First-principles data

| Crystal | System | Theory | Remark | Segregation energy from an interstitial site in bulk TiN (negative if bound) [eV] |
|---|---|---|---|---|
| interstitial H at the Σ5 (310)[001] symmetric tilt grain boundary in rock-salt TiN | interstitial site of lowest energy, 1 impurity atom per 0.57 nm² | r²SCAN | not checked against measurements | -2.56 |